Computed values

| Compound | Symmetry | Theory | Result |
|---|---|---|---|
| YCr₂As₃ | P2₁/m, #11 | r2SCAN+rVV10 | E_f -0.8 eV atom⁻¹ |
| CaAg₂F₈ | P4/mcc, #124 | r²SCAN | ρ_calc 4.10 g/cm³; energy relative to the most stable decomposition products -37 meV/atom; energy of cohesion 3.37 eV atom⁻¹ |
| NaBeSb | P6₃/mmc, #194 | r²SCAN | net spin moment 0.0 μB per atom |
| Be₂CON₂ | Pmc2₁, #26 | r2SCAN+rVV10 | net spin moment 0.0 μB per atom |